Calculated properties

r2SCAN meta-GGA gives Ba₃Ir₄Ge₁₆ [I4/mmm] (r²SCAN geometry) an average Fermi velocity of 3.85 ×10⁵ m/s.

r2SCAN with spin–orbit coupling gives CsCl-type MgRh [Pm-3m] (r2SCAN structure) an average Fermi velocity of 8.05 ×10⁵ m/s.

r2SCAN with spin–orbit coupling gives B2 LiHg (r²SCAN geometry) an average Fermi velocity of 12.7 ×10⁵ m/s.

HSE06 hybrid DFT gives RbAu₄In₆ [P-6m2] (r²SCAN geometry) an average Fermi velocity of 10.5 ×10⁵ m/s.

HSE06 hybrid DFT predicts that ε-Au₃In (r2SCAN-optimized geometry with lattice parameters a < c < b) has an average Fermi velocity of 14.8 ×10⁵ m/s.

r2SCAN meta-GGA predicts that Li [Fm-3m] (r2SCAN structure) has an average Fermi velocity of 9.33 ×10⁵ m/s.

r2SCAN with spin–orbit coupling gives OsAl [Pm-3m] (r2SCAN structure) an average Fermi velocity of 7.80 ×10⁵ m/s.

HSE06 hybrid DFT predicts that Ca2Au2Pb [P4/mbm] (r2SCAN structure) has an average Fermi velocity of 10.2 ×10⁵ m/s.

LAK predicts that ZrCo₆Ge₆ [P6/mmm] (r²SCAN geometry) has an average Fermi velocity of 3.75 ×10⁵ m/s.

LAK gives A15 V₃Ir (r²SCAN geometry) an average Fermi velocity of 4.66 ×10⁵ m/s.

DFT (PBEsol) predicts that Hf₅CuSb₃ [P6₃/mcm] (r²SCAN geometry) has an average Fermi velocity of 4.13 ×10⁵ m/s.

LAK gives LiSr2Ge3 [Pnnm] (r2SCAN structure, axes c < a < b) an average Fermi velocity of 5.72 ×10⁵ m/s.

r2SCAN with spin–orbit coupling predicts that YNiSi [Pnma] (relaxed using the r2SCAN functional, b the shortest axis and c the longest) has an average Fermi velocity of 3.87 ×10⁵ m/s.

r2SCAN with spin–orbit coupling predicts that AgO [P4₂/mmc] (r²SCAN geometry) has an average Fermi velocity of 3.97 ×10⁵ m/s.

r2SCAN with spin–orbit coupling predicts that La₃V₂N₆ [I4/mmm] (r²SCAN geometry) has an average Fermi velocity of 4.32 ×10⁵ m/s.

LAK predicts that Zr₅Ge₃ [P6₃/mcm] (r²SCAN geometry) has an average Fermi velocity of 4.10 ×10⁵ m/s.